Simulation summary

V₂W₂C₃ (Imm2)
functional: r2SCAN meta-GGA
N(E) within ~0.2 eV of E_F: 0.529 states/eV per atom

Ag3Zn (P63/mmc)
functional: r2SCAN meta-GGA
N(E) within ~0.2 eV of E_F: 0.242 states/eV per atom

DyTi₂Co₂ (I4/mmm), +1.5% strain along [100], no Poisson relaxation
functional: PBEsol+U+SOC
remark: doubtful
N(E) within ~0.2 eV of E_F: 0.858 states/eV per atom

HfNb₂N (P4/nmm)
functional: HSE06 hybrid DFT
N(E) within ~0.2 eV of E_F: 0.517 states/eV per atom

Ag2MnPbSe4 (I-42m)
functional: HSE06 hybrid DFT
N(E) within ~0.2 eV of E_F: 0.026 states/eV per atom
electron spin polarization in an energy window around E_F: 78.40 %
maximum spin magnetic moment on a single atom: 4.551 Bohr magnetons

Nb₂AlC MAX phase (P6₃/mmc)
functional: WC
N(E) within ~0.2 eV of E_F: 0.405 states/eV per atom

SiSn (R3̄m), under uniaxial strain of -1% in the [0001] direction
functional: LAK
N(E) within ~0.2 eV of E_F: 0.140 states/eV per atom

RbPtF₆ (R3̄), lattice fixed to that of KPtF₆
functional: r²SCAN+D3(BJ)+SOC
remark: doubtful: the average over energy may be far from the value at the Fermi level itself, and can even change the other way
N(E) within ~0.2 eV of E_F: 0.702 states/eV per atom

Ca₂IrZnC (P4/mmm)
functional: HSEsol
N(E) within ~0.2 eV of E_F: 0.313 states/eV per atom

Ta₈Hg (I4/mmm)
functional: BLYP
N(E) within ~0.2 eV of E_F: 0.881 states/eV per atom

Ag₃CuIn₂ (Pm)
functional: r²SCAN+SOC
N(E) within ~0.2 eV of E_F: 0.256 states/eV per atom

Si7C (P-4m2), +0.5% biaxial strain in the (001) plane
functional: optB88-vdW
N(E) within ~0.2 eV of E_F: 0.027 states/eV per atom
E(ε) − E(0): 0.522 meV/atom
⟨σ_∥⟩ (tension positive): 0.924 GPa

YPdCd₄ (F4̄3m), lattice fixed to that of YPdAu₄
functional: r²SCAN-L
N(E) within ~0.2 eV of E_F: 0.655 states/eV per atom

Co₂Ir (P6̄m2), lattice fixed to that of Ru₂Ir
functional: optB88-vdW
N(E) within ~0.2 eV of E_F: 1.351 states/eV per atom
electron spin polarization in an energy window around E_F: -27.13 %
maximum spin magnetic moment on a single atom: 1.905 Bohr magnetons

CaCo₂Si₂ (I4/mmm), under uniaxial strain of +2% in the [110] direction
functional: r2SCAN meta-GGA
N(E) within ~0.2 eV of E_F: 0.386 states/eV per atom
E(ε) − E(0): 4.469 meV/atom
uniaxial normal stress (compression negative): 4.758 GPa

Mn₂GaB₆ (R3̄m), lattice fixed to that of Al₂GaB₆
functional: HSE06 hybrid DFT
N(E) within ~0.2 eV of E_F: 0.171 states/eV per atom
electron spin polarization in an energy window around E_F: 10.25 %
maximum spin magnetic moment on a single atom: 3.999 Bohr magnetons

RuCoNiAl₃ (P4mm)
functional: r2SCAN meta-GGA
N(E) within ~0.2 eV of E_F: 0.345 states/eV per atom

CsCl-type CoSi, -2.25% biaxial strain parallel to (001), zero out-of-plane strain
functional: rSCAN
N(E) within ~0.2 eV of E_F: 0.516 states/eV per atom
mean magnitude of the group velocity on the Fermi surface: 2.874 10⁵ m/s
electron spin polarization in an energy window around E_F: -63.15 %
maximum spin magnetic moment on a single atom: 0.853 Bohr magnetons

YZrO2 (P4/mmm)
functional: r²SCAN+D3(BJ)
N(E) within ~0.2 eV of E_F: 0.420 states/eV per atom
mean magnitude of the group velocity on the Fermi surface: 6.390 10⁵ m/s
directionally averaged bare plasma frequency: 7.169 eV
bare in-plane plasma frequency ω_p,ab: 7.587 eV
c-axis Drude plasma frequency: 6.250 eV
directionally averaged resistivity–mean free path product: 7.947 10⁻¹⁶ Ω m²

La₆As₃P (Cm), under uniaxial strain of +0.5% in the [100] direction
functional: BEEF-vdW
N(E) within ~0.2 eV of E_F: 0.878 states/eV per atom
E(ε) − E(0): 0.111 meV/atom
uniaxial normal stress (compression negative): 0.226 GPa

Ce₂Zn₂Al₄SiGe (Amm2)
functional: DFT (PBEsol)
N(E) within ~0.2 eV of E_F: 1.555 states/eV per atom
electron spin polarization in an energy window around E_F: 45.36 %
maximum spin magnetic moment on a single atom: 0.380 Bohr magnetons

Hf₆NiGe₂ (P6̄2m)
functional: HSE12s
N(E) within ~0.2 eV of E_F: 0.595 states/eV per atom

Sc₆AlSn (P4/mmm)
functional: optB88-vdW
N(E) within ~0.2 eV of E_F: 1.702 states/eV per atom

GaSi₂Ge (R3m)
functional: HSE06 hybrid DFT
N(E) within ~0.2 eV of E_F: 0.331 states/eV per atom
mean magnitude of the group velocity on the Fermi surface: 11.43 10⁵ m/s

W₂IrCo (I4/mmm), lattice fixed to that of W₂IrRh
functional: SCAN
N(E) within ~0.2 eV of E_F: 0.462 states/eV per atom
mean magnitude of the group velocity on the Fermi surface: 6.149 10⁵ m/s
electron spin polarization in an energy window around E_F: -13.06 %
maximum spin magnetic moment on a single atom: 1.100 Bohr magnetons

AgSn (Pmma), lattice fixed to that of AgAl
functional: vdW-DF3-opt1
N(E) within ~0.2 eV of E_F: 0.315 states/eV per atom
mean magnitude of the group velocity on the Fermi surface: 10.45 10⁵ m/s

Ta₂CrFe (Fm3̄m)
functional: v2-sregTM
N(E) within ~0.2 eV of E_F: 0.350 states/eV per atom
mean magnitude of the group velocity on the Fermi surface: 3.848 10⁵ m/s

Sc₅Co₄Pd (P4/mmm)
functional: DFT (PBEsol)
N(E) within ~0.2 eV of E_F: 0.534 states/eV per atom
Hill shear modulus: 53.36 GPa
Young's modulus (Voigt–Reuss–Hill average): 140.8 GPa
single-crystal elastic constant C11: 208.5 GPa
single-crystal elastic constant C12: 74.44 GPa
single-crystal elastic constant C13: 103.7 GPa

Sn₂S₂SeTe (P3m1), under uniaxial strain of +1% in the [11̄00] direction
functional: MS0
N(E) within ~0.2 eV of E_F: 0.185 states/eV per atom

V₄Ni (C2/m), +3% biaxial strain parallel to (001), zero out-of-plane strain
functional: HSE06 hybrid DFT
N(E) within ~0.2 eV of E_F: 0.647 states/eV per atom
E(ε) − E(0): 30.49 meV/atom
⟨σ_∥⟩ (tension positive): 12.40 GPa

monteponite (CdO), +2.4% biaxial strain parallel to (001), zero out-of-plane strain
functional: MS-B86bl
N(E) within ~0.2 eV of E_F: 0.230 states/eV per atom
mean magnitude of the group velocity on the Fermi surface: 2.098 10⁵ m/s
E(ε) − E(0): 12.11 meV/atom
⟨σ_∥⟩ (tension positive): 5.849 GPa

Au₄PdSn₃ (Pmm2)
functional: HSE06 hybrid DFT
N(E) within ~0.2 eV of E_F: 0.340 states/eV per atom